When the antipolar Pbca phase of Hf0.5Zr0.5O2 with Sr substituted on 3.12% of the cation sites and 1.56% of the O sites vacant for charge compensation (epitaxial constraint: polar phase (001), biaxial strain +3%, orientation of lowest energy for this phase, 1 SQS, Zr16Hf15SrO63) is calculated with r2SCAN+rVV10, the effective CN of Sr is 6.3, the average bond length of Sr is 2.496 Å, the effective CN of Hf is 6.6, the average bond length of Hf is 2.145 Å, the effective CN of Zr is 6.6 and the average bond length of Zr is 2.164 Å.